Simulation summary

DFT (r2SCAN) gives an O atom (bonded to 1 In and 2 Ga; 2.51 Å from the defect) at an O vacancy holding one H (charge +1; as H on metal; the missing O was bonded to 1 In, 2 Ga and 1 Zn; nearest metals Ga at 1.7 Å, In at 2.5 Å, Ga at 2.6 Å, Zn at 2.7 Å and Ga at 3.4 Å) in low-density amorphous InGaZnO4 (5.53 g/cm³) (remark: such values missed their lab check; a learned potential made the glass) a quadrupole coupling C_Q of ¹⁷O of 5.62 MHz and a field-gradient asymmetry η of 0.23.